A W dopant on a Si site (W<sub>Si</sub>) in zincblende SiC (3C polytype, charge 0, spin 1, about Td symmetry, nucleus: Si with 4 C at 1.89 Å, 4.36 Å from the atom with the most spin, mean of 6 alike) was studied in r2SCAN on HSE06 geometries, where its N↑ − N↓ in the atom's Voronoi cell equals 0.001 electrons.
Within PBEsol on HSE06 geometries, the Sr–Cu complex (Sr<sub>Hf</sub>–Cu<sub>i</sub>) in baddeleyite-type HfO<sub>2</sub> (charge 0, spin 1/2, about C1 symmetry, nucleus: Hf with 7 O at 2.04 to 2.29 Å, 3.77 Å from the atom with the most spin) is found to have a N↑ − N↓ in the atom's Voronoi cell of 0.004 electrons.
C on O's site next to Y on Zr's site in monoclinic ZrO2 (space group P21/c) (charge +2, spin 1/2, on the O site with 3 Zr at a mean 2.09 Å, about C1 symmetry, nucleus: Y with 6 O at 2.15 to 2.30 Å and 1 C at 2.67 Å, part of the defect, 2.67 Å from the atom with the most spin) was studied in r2SCAN on HSE06 geometries, where its N↑ − N↓ in the atom's Voronoi cell equals -0.001 electrons.